Calculated properties

Mn3Ba2As2O2 in I-4m2 / DFT-PBEsol / DOS near E_F (about ±0.2 eV): 0.385 states/eV per atom / maximum spin magnetic moment on a single atom: 3.458 μB